CsAg$_{3}$S$_{2}$ (C2/m) was studied in r2SCAN, where its polaron mass for holes equals 2.0 m0.
Within r²SCAN+rVV10, PSe (C2/m) is found to have a root-mean-square displacement of phosphorus atoms along a at 298 K of 0.146 Å, an RMS atomic displacement (P, b axis, 298 K) of 0.104 Å, a root mean square atomic displacement (P, ∥ c, 298 K) of 0.138 Å, a root-mean-square displacement of selenium atoms along a at 298 K of 0.151 Å, an RMS atomic displacement (Se, b axis, 298 K) of 0.097 Å and a root mean square atomic displacement (Se, ∥ c, 298 K) of 0.188 Å.
Within r2SCAN, Ag on Ta's site in amorphous Ta2O5 (mean over sites, Fermi level at the valence band's top, against fcc Ag and bcc Ta) (remark: the same calculation in HSE06 failed its lab check; a learned potential made the glass) is found to have an E$_{f}$ (q = -1) of 13.03 eV, an E$_{f}$ (q = -2) of 14.08 eV, an E$_{f}$ (q = -3) of 15.54 eV and an E$_{f}$ (q = -4) of 17.41 eV.
Within r2SCAN, LuOs2Si2 (I4/mmm) is found to have a main component V$_{zz}$ of the EFG tensor at Os of 18.0 ×10²¹ V/m² and an Os quadrupolar asymmetry parameter η$_{Q}$ of 0.00.
Within r2SCAN, SrNi3Pd4O12 (Im-3) is found to have a Weiss temperature of 5.4 K.
Ca$_{2}$LaNi$_{8}$Pt (R$\bar{3}$m) was studied in r²SCAN + spin-orbit coupling, where its μ$_{orb}$ of La (spins ∥ a) equals -0.007 μB.
The neutral point defect $\mathrm{V_{In}}$ in ZB InAs (in the indium-rich limit) was studied in r²SCAN+rVV10 (remark: ends as As on In's site beside a vacancy of As), where its formation energy E$_{f}$ equals 3.24 eV.
Within r²SCAN + spin-orbit coupling, La$_{3}$CuGeS$_{7}$ (P6$_{3}$) is found to have an intrinsic Seebeck coefficient along the a axis at 900 K of -576 μV K⁻¹ and a Seebeck tensor component S$_{cc}$ at 900 K without doping of -1135 μV K⁻¹.
Within r2SCAN, Pd$_{3}$Se$_{2}$ (R32) is found to have a one-dimensional rms displacement of Pd atoms at 0 K of 0.038 Å and a one-dimensional rms displacement of Se atoms at 0 K of 0.040 Å.
Ti$_{2}$CrPt$_{2}$CuAl$_{2}$ (P$\bar{4}$m2) was studied in r2SCAN (remark: The state that began with all its spins parallel has moments of quite other sizes, and lies 204 meV per spin above this order in r2SCAN, which is far more than in the model. So its spins don't follow the model, and none of these values can be relied on), where its mean spins by Hirshfeld partitioning (Cr) equals 0.50 μB.
C$_{22}$H$_{12}$S$_{2}$ (P1) was studied in r²SCAN+rVV10 shifted to the HSE06 gap, where its threshold energy for direct absorption of 10 per micrometer equals 2.25 eV.
a TaN/ZnTe(001) Schottky contact was studied in r2SCAN, where its interface energy equals 0.68 J m⁻².